Computed values

We ran DFT-r2SCAN on monoclinic C2 Ta2 V1 in C2/m and found that its V–C nearest-neighbor distance is 1.99 angstrom and its Ta–C nearest-neighbor distance is 2.13 angstrom.
When orthorhombic Al1 In1 Se3 in Cmc21 is calculated with r2SCAN+rVV10, the Al–Se nearest-neighbor distance is 2.36 angstrom and the In–Se nearest-neighbor distance is 2.67 angstrom.
We ran r2SCAN+rVV10 on orthorhombic Si1 Ta4 Te4 in Pbam and found that its dNN(Si–Si) is 2.40 angstrom, its Ta–Si nearest-neighbor distance is 2.58 angstrom and its Ta–Te nearest-neighbor distance is 2.83 angstrom.
When ZrOS in P213 is calculated with DFT-r2SCAN, the Zr–O nearest-neighbor distance is 2.09 angstrom and the Zr–S nearest-neighbor distance is 2.59 angstrom.